{"compound": "Al2O3", "space_group": "Pbcn", "system": "molybdenum replacing aluminum, doped with 12.5% molybdenum", "method": "LDA", "remark": "doubtful: differences from other cells or methods may come from unequal k-meshes, smearings or other settings", "maximum atom-resolved spin moment [μ_B]": 1.503}
{"compound": "Pb3TiSn2O9", "space_group": "P3m1", "system": "Bi substituting for Pb (site 3 of 3), 1 in 6", "method": "HSE06", "calculated widest DOS gap near the Fermi level EF [eV]": 3.318, "calculated HOMO-LUMO gap [eV]": 0.000}
{"compound": "Rb2LaBiS4", "space_group": "P2/m", "system": "titanium replacing lanthanum, 1 out of 4", "method": "r2SCAN+rVV10", "total magnetic moment per cell [μ_B]": 1, "maximum atom-resolved spin moment [μ_B]": 0.881}
{"compound": "Sr4Bi2O", "space_group": "I4/mmm", "method": "r²SCAN", "volume per atom [Å³ per atom]": 32}
{"compound": "TaNb12Sb3", "space_group": "Pmmm", "system": "neutral Sb-on-Nb antisite (site 2 of 5), 32-atom cell", "method": "PBEsol", "remark": "doubtful: the average over energy may be far from the value at the Fermi level itself, and can even change the other way", "density of states within about 0.4 eV of the Fermi energy [states/eV per atom]": 0.725}
{"compound": "Pt2PdNi5", "space_group": "R3m", "system": "silver replacing nickel (site 1 of 5), doped with 20% silver", "method": "AM05", "density of states within about 0.4 eV of the Fermi energy [states/eV per atom]": 1.341, "spin polarization near the Fermi level [%]": -55.31, "total magnetic moment per cell [μ_B]": 3.312, "maximum atom-resolved spin moment [μ_B]": 0.765}
{"compound": "HfTa4Nb2C7", "space_group": "P-1", "system": "neutral hydrogen in an interstitial position, 28-atom cell, chemical potentials of the pure elements", "method": "PET-OMAD-S (machine-learned potential)", "E_f [eV]": 1.4}
{"compound": "CoPt2Ni9", "space_group": "P4/mmm", "system": "silver replacing platinum, 1 out of 8", "method": "r²SCAN", "unit-cell parameter a [Å]": 3.605, "c-axis length [Å]": 10.62, "average distance from the dopant site to its 12 nearest neighbors [Å]": 2.587, "change in cell volume per atom [%]": 0.283}
{"compound": "Hf3ZrTiSe10", "space_group": "Cm", "system": "2D sheet, 2-layer stack", "method": "LDA", "conduction band minimum below the vacuum level [eV]": 5.5}
{"compound": "SnSe", "system": "2D sheet", "method": "PBEsol", "unit-cell parameter a [Å]": 4.232, "geometric thickness (center to center of the outermost atoms) [Å]": 2.704}
{"compound": "SiN2", "space_group": "Pa-3", "system": "molybdenum replacing silicon, 1 out of 16", "method": "r²SCAN", "total magnetic moment per cell [μ_B]": 2, "maximum atom-resolved spin moment [μ_B]": 1.268}
{"compound": "CaMnGe2O7", "space_group": "C2", "system": "fluorine replacing oxygen (site 2 of 4), 1 out of 21", "method": "PBEsol+U", "calculated widest DOS gap near the Fermi level EF [eV]": 1.176, "calculated HOMO-LUMO gap [eV]": 1.176}